DFT results

α-cristobalite SiO2(101) surface with 4.9 NH2 groups per nm², etch step (*O)SiF3 + HF(g) + NH3(g) → *OH + NH3(g) + SiF4(g) (HF breaking the last Si-O back bond, with NH3 as the proton's relay; once the site has reacted with 2 HF), 1.63 nm² cell by r²SCAN+rVV10 (remark: the surface is metastable, as it has a lower form) -> change in the cell's outward dipole (after the step, with any gaseous product gone, from the surface before the step) 0.14 e Å
(2×1) Si0.5Ge0.5(100) with one hydrogen atom chemisorbed on each atom of the surface dimers, etch step (*Ge)(*Si)Si(OH)2 + H2O(g) + H2O(g) → (*Si)Si(OH)3 + *GeH + H2O(g) (H2O breaking the Si-Ge back bond, with a second H2O as the proton's relay; once the site has reacted with 1 H2O), at the Si that starts bonded to O at 1.64, O at 1.65, Si at 2.36 and Ge at 2.40 Å, whose 2.40 Å bond breaks, 1.22 nm² cell by r²SCAN+rVV10 (remark: one random arrangement of the alloy) -> change in the cell's outward dipole (at the transition state, from the surface before the step) 0.26 e Å, Hirshfeld charge of the reacting Ge atom (at the transition state) -0.09 e, Hirshfeld charge of the reacting Si atom (at the transition state) 0.40 e, change in the cell's outward dipole (after the step, with any gaseous product gone, from the surface before the step) -0.11 e Å
clean c(4×4)β surface of AlAs(001), reaction Al(CH3)3(g) → Al(CH3)2* + CH3* (dissociative adsorption) at the two atoms of one dimer (bare As and bare As), the dimer is the middle one of its block, 1.28 nm² cell by r²SCAN+rVV10 -> change in the cell's outward dipole (at the transition state, from the surface before the step) 0.46 e Å, Hirshfeld charge of the reacting Al atom (at the transition state) 0.47 e, Hirshfeld charge of the reacting C atom (at the transition state) -0.18 e, change in the cell's outward dipole (with the products adsorbed, from the surface before the step) 0.17 e Å
clean GaP(001)-(2×4) mixed-dimer reconstruction, reaction Zn(C2H5)2(g) → ZnC2H5* + C2H5* (dissociative adsorption; ZnC2H5 goes to the P atom and C2H5 to the Ga atom) at the two atoms of one dimer (bare Ga and bare P), 2.36 nm² cell by r²SCAN+rVV10 -> change in the cell's outward dipole (with the products adsorbed, from the surface before the step) 0.22 e Å
pristine InP(110), etch step HF(g) → F (on 1 In) + H (on 1 P) (HF splitting its H-F bond, starting over In and P), 1.47 nm² cell by r²SCAN+rVV10 -> change in the cell's outward dipole (at the transition state, from the surface before the step) -0.07 e Å, change in the cell's outward dipole (with the products adsorbed, from the surface before the step) -0.15 e Å
dimerized Ge(100)-(2×1) with one terminal Ge-F bond per dimer atom, etch step (*Ge)GeF3 + H2O(g) → *GeH + GeF3(OH)(g) (H2O breaking the last Ge-Ge back bond; once the site has reacted with 2 F2), 1.28 nm² cell by r²SCAN+rVV10 (remark: may include the relief of strain in an etched pit; other bonds change too) -> change in the cell's outward dipole (after the step, with any gaseous product gone, from the surface before the step) 0.15 e Å
Al2O3(1-102) (α phase) with a hydroxylated surface of 4.1 terminal and 4.1 bridging OH per square nanometre, etch step *Al + *OH + HF(g) + NH3(g) → *Al-F + H2O(g) + NH3(g) (HF turning OH into H2O, with NH3 as the proton's relay), 1.22 nm² cell by r²SCAN+rVV10 -> change in the cell's outward dipole (after the step, with any gaseous product gone, from the surface before the step) -0.26 e Å
beta-Ga2O3(010) bearing 2.9 terminal F/nm² and 8.7 bridging F/nm² after fluorination, etch step *GaF2 + HCl(g) → *GaF2-Cl + H (on 1 O) (HCl splitting its H-Cl bond), at a site with one Ga that starts bonded to F at 1.75, F at 1.99, O at 1.87, O at 1.87 and O at 2.05 Å, 1.37 nm² cell by r²SCAN+rVV10 (remark: the surface is metastable, as it has a lower form) -> change in the cell's outward dipole (with the products adsorbed, from the surface before the step) -0.04 e Å
dimerized Si(100)-(2×1) with one terminal Si-Cl bond per dimer atom, etch step ClF3(g) → ClF (near the surface, with no covalent bond to it) + F (held as an anion, near the surface but with no covalent bond to it) + F (on the site's own Si), with the surface's Si-Si parted (the first reaction of ClF3 near the Si-Si dimer bond of (*Si)2(*SiCl)SiCl), 1.18 nm² cell by r²SCAN+rVV10 -> change in the cell's outward dipole (at the transition state, from the surface before the step) 0.14 e Å, Hirshfeld charge of the reacting Cl atom (at the transition state) 0.43 e, Hirshfeld charge of the reacting F atom (at the transition state) -0.18 e
H-covered AlN(000-1), reaction GaCl3(g) + H* → GaCl2* + HCl(g) (exchange with a surface group; the molecule's Cl atom bonds to the surface group's H atom, and the rest of the molecule stays on the surface) at a surface N atom, H on three top atoms in four, 1.00 nm² cell by r²SCAN+rVV10 -> change in the cell's outward dipole (after the step, with any gaseous product gone, from the surface before the step) -0.88 e Å
β-Si3N4(0001) with 6.0 F and 6.0 NH per nm², etch step (*N)2SiF2 + H2O(g) → (*N)SiF2(OH) + *NH (H2O breaking the Si-N back bond; once the site has reacted with 1 HF; the site also has a dative bond to *NH2), 1.50 nm² cell by r²SCAN+rVV10 (remark: other bonds change too) -> change in the cell's outward dipole (with the products adsorbed, from the surface before the step) -0.11 e Å
diamond(111), with one F on each top C atom, etch step (*C)3CF + HF(g) → (*C)2CF2 + *CH (HF breaking the C-C back bond), 0.88 nm² cell by r²SCAN+rVV10 -> change in the cell's outward dipole (at the transition state, from the surface before the step) -0.15 e Å, change in the cell's outward dipole (with the products adsorbed, from the surface before the step) 0.05 e Å